Computed values

With r2SCAN+U+rVV10, we obtain for CrSn2O6 (P2_12_12, No. 18) a crystal density of 6.43 g/cc, an energy above the lowest-energy combination of other phases of 33 meV per atom and a DOS(E_F) of 0.06 per eV per atom. With r2SCAN+U, we obtain for LaCu7O12 (Im-3, No. 204) a crystal density of 6.59 g/cc, an energy above the lowest-energy combination of other phases of 97 meV per atom and a DOS(E_F) of 0.15 per eV per atom. With r²SCAN, we obtain for Li3Sc4Cu4BeGa3 (R3m) a crystal density of 4.94 g/cc, an atomization energy per atom of 3.58 eV/atom and a DOS(E_F) of 0.513 per eV per atom. With r²SCAN, we obtain for Heusler Co2VSi a crystal density of 7.34 g/cc, an energy above the lowest-energy combination of other phases of -54 meV per atom, an atomization energy per atom of 5.15 eV/atom and a DOS(E_F) of 0.66 per eV per atom. With r²SCAN, we obtain for AuAl5Si4 (P3, No. 143) a crystal density of 3.97 g/cc, an energy above the lowest-energy combination of other phases of 99 meV per atom, an atomization energy per atom of 4.05 eV/atom and a DOS(E_F) of 0.22 per eV per atom. With r²SCAN, we obtain for NaCrTe2 (P-3m1) a crystal density of 5.20 g/cc, an energy above the lowest-energy combination of other phases of -48 meV per atom and an atomization energy per atom of 3.04 eV/atom. Calculations on W2Ge (Cmcm, No. 63) with r²SCAN yield a crystal density of 14.48 g/cc, an energy above the lowest-energy combination of other phases of 253 meV per atom, an atomization energy per atom of 6.35 eV/atom and a DOS(E_F) of 0.42 per eV per atom. Calculations on Ce3EuErN5 (P2_1/m, No. 11) with r²SCAN yield a crystal density of 8.47 g/cc, an energy above the lowest-energy combination of other phases of 15 meV per atom and a DOS(E_F) of 0.76 per eV per atom.